1. monoclinic AuSc4SeS2 (space group P2/m): DFT-r2SCAN N(EF) including spin-orbit coupling 0.56 per eV per atom
2. Li2SrGeTe4 (space group I-42m): r2SCAN+rVV10 electron band mass 0.30 m_0